Calculated properties

MnScGe(001) [P4/nmm], film thickness 13.4 Å; LDA; density of states within about 0.2 eV of the Fermi energy 0.651 states/eV per atom; spin polarisation in the vicinity of the Fermi level -23.33 %; max. atomic spin moment m$_{s}$ 1.931 μ_B
VTeSe$_{4}$ [P$\bar{1}$], free-standing 2D crystal, 2 monolayers; TM; density of states within about 0.2 eV of the Fermi energy 0.373 states/eV per atom